First-principles data

| Compound | Case | Functional | Remark | Shortest adsorbate–surface C–Ti distance [Å] | Shortest adsorbate–surface F–Ti distance [Å] | Maximum adsorption-induced C–F bond length change [Å] | Largest change in C-C bond length on adsorption [Å] |
|---|---|---|---|---|---|---|---|
| hexafluorobutadiene adsorbed on bare TiN(100) | molecular adsorption, coverage 0.86 nm⁻² | r2SCAN+rVV10 | partly dissociated, with a bond stretched by over 18%; at best metastable, as a reacted form is lower in r2SCAN+rVV10 | 2.26 | 2.19 | 0.248 | 0.148 |